With HSE06, we obtain for GaRhRuHf in F4̄3m, no. 216 ((001) in-plane biaxial strain of +3%) a calculated band-gap energy of 0.00 eV.
Calculations on WTa₂Ge₆ in C222, no. 21 with HSE06 yield a calculated band-gap energy of 0.00 eV.
With LDA, we obtain for tetragonal InAgS₂ a calculated band-gap energy of 0.18 eV. In the lab, InAgS2 (I-42d) shows a band gap of 1.9 eV (chalcopyrite, 298 K, low-temperature form).
Calculations on antifluorite Na₂O with PBEsol+D3(BJ) yield a calculated band-gap energy of 2.05 eV.